Cs2PbCdBr5Cl [Pmmm]; PBEsol; formation energy per atom: -1.39 eV per atom
2H-Ge, (0001) face, hydrogen-terminated film, 10.0 Å thick; PBE; ionization potential (IP): 4.39 eV